Simulation summary

Task: estimate the r2SCAN+rVV10 result for the reaction In-O + H2 → In-H + H-O of one molecule with one In-O bond in amorphous InGaZnO4 (at one 2.26 Å bond picked as typical, with the attacked In bonded to 6 O, and the leaving O to 2 Zn and 2 In at angles of 90°, 99° and 132° to the bond, at the transition state) (remark: a learned potential made the glass; reducing the cations instead may be far more favourable).
Answer: ν_imag (rest of the glass frozen) 589 cm⁻¹, r(In_attacked–O_leaving) 2.80 angstrom, d(In–H) between the attacked atom and the attacking atom from the molecule 2.07 angstrom, r(attacking H···transferred H) 0.89 angstrom and leaving O–transferred H separation 1.34 angstrom

Task: estimate the r2SCAN+rVV10 result for Sb_S in triclinic Ge4Se3S (No. 2) (chemically ordered alloy).
Answer: shortest Sb–Ge separation, defect charge -1 2.69 angstrom and Δr(Sb) from the lattice site, q = -1 0.23 angstrom